Ba3ZrHf2O9 (P4/mmm), neutral Ba vacancy (site 1 of 2), 30-atom cell by GGA-PBEsol → max. atomic spin moment m_s 0.133 Bohr magnetons